hydroxylated monoclinic HfO2(-111), with 2.3 terminal OH and 2.3 bridging OH per nm², band of the antisymmetric deformation of CH3 bonded to C (2 modes per cell) at the reacting site after the step OH* + EtSH → SEt* + H2O, 1.3 nm² cell by rev-vdW-DF2 (remark: not checked against measurements; the product may have lower forms) -> integrated IR absorption intensity per cell, polarised along the surface normal 5.6 km/mol
dimolybdenum nitride (I4<sub>1</sub>/amd), unsupported nanowire of diameter 0.46 nm with its axis along [100], made, 6 atoms per unit cell, composition Mo<sub>4</sub>N<sub>2</sub> by RPBE on rescaled r²SCAN geometries (remark: this method missed its lab check on elements' work functions; run without spin, though it may be magnetic) -> work function 3.38 eV
Zn at the Σ9 (221)[1-10] symmetric tilt grain boundary in bcc Mo, one solute atom per 0.89 nm² by r²SCAN (remark: this method missed its lab check) -> energy change on moving the solute from a substitutional site in bulk Mo to the most stable segregation site -1.03 eV
one Ni atom on substrate-free monolayer 1H-WS<sub>2</sub> with a W-centred vacancy complex that includes all six S neighbours, three from each face, adsorption geometry, 74-atom sheet under periodic boundary conditions by HSE06+rVV10 on r²SCAN+rVV10 geometries -> energy of the highest occupied state referenced to the atom-side vacuum level -5.94 eV, lowest unoccupied level relative to vacuum on the atom side -5.36 eV